First-principles data

According to r²SCAN, orthorhombic B2 O4 Sr1 in Pbcn, orthorhombic has a net magnetic moment μ of 0.0 Bohr magnetons per atom.

According to r²SCAN, orthorhombic Na7 O6 P1 in Pna2₁, orthorhombic has a bulk elastic modulus of 50 GPa.